First-principles data

cubic tantalum metal (space group Im-3m), dilute Fe impurity by r2SCAN (remark: it replaces Ta) => heat of solution from its element 0.39 eV, heat of solution at saturation 0.58 eV, change of volume -7.3 Å³ per solute atom, solute moment 1.7 μB